Computed values

Crystal	Symmetry	System	Theory	Remark	Formation energy [eV]
orthorhombic NiCoSi4	Fddd	neutral V_Co, relative to the pure elements, supercell of 24 atoms	r2SCAN	doubtful: it includes the strain energy of another functional's geometry	3.25
Sn3GeSi2N8	Pm	neutral Sn-on-Si antisite (site 1 of 2), 28-atom cell, from the pure elements	SevenNet-0 (machine-learned potential)	-	3.40
HfTaSe3Te	Pm	neutral Te-on-Se antisite (site 4 of 6), 24-atom cell, from the pure elements	PBE	doubtful: it includes the strain energy of another functional's geometry	0.93
rhombohedral ordered Sc0.8In0.2N	R-3m	neutral V_N (site 2 of 3), relative to the pure elements, supercell of 30 atoms	vdW-DF-C09	doubtful: it includes the strain energy of another functional's geometry	4.52
triclinic ordered Si0.5Ge0.5	P1	neutral H_i, germanium-rich, 36 atoms/cell	LDA	doubtful: it includes the strain energy of another functional's geometry	0.79
monoclinic Cu2ZnCa3O6	P2/m	neutral V_O (site 4 of 4), relative to the pure elements, supercell of 24 atoms	MACE-MPA-0 (machine-learned potential)	-	2.65
Ga5Al3Se8	P3m1	neutral Al vacancy (site 1 of 3), 48-atom cell, from the pure elements	PBE+D3(BJ)	-	2.36
cubic Fe3Mo3N	Fd-3m	neutral V_Fe (6-fold site), relative to the pure elements, supercell of 28 atoms	SevenNet-l3i5 (machine-learned potential)	not the ground state	2.07
TaNbS2Te2	P-6m2	neutral Te vacancy, 24-atom cell, from the pure elements	LDA	-	1.55
monoclinic Si7C3	Cm	neutral V_Si (site 7 of 7), silicon-rich, 30 atoms/cell	PET-OMAD-S (machine-learned potential)	-	-0.51
orthorhombic ordered Sc0.5In0.5N	Amm2	neutral V_In (site 3 of 3), relative to the pure elements, supercell of 24 atoms	MACE-MPA-0+D3(BJ) (machine-learned potential)	-	3.25
tetragonal Ga2AgHf	P4/mmm	neutral V_Ga, relative to the pure elements, supercell of 32 atoms	PET-MAD-S 1.6 (machine-learned potential)	-	1.58
WMoSSe3	P3m1	neutral Mo interstitial, 24-atom cell, from the pure elements	rVV10	doubtful: the cells may differ in a second way, such as a distortion that only some of them made, so their differences needn't come from the stated change	4.40
CdZn4O5	Cm	neutral O vacancy (site 4 of 5), 30-atom cell, from the pure elements	MACE-MPA-0 (machine-learned potential)	-	4.33
tetragonal yttrium nickel borocarbide	I4/mmm	neutral V_B, relative to the pure elements, supercell of 30 atoms	PBEsol	-	2.31
InGa7Se8	P3m1	neutral H interstitial, 48-atom cell, from the pure elements	MACE-MPA-0+D3(BJ) (machine-learned potential)	-	0.76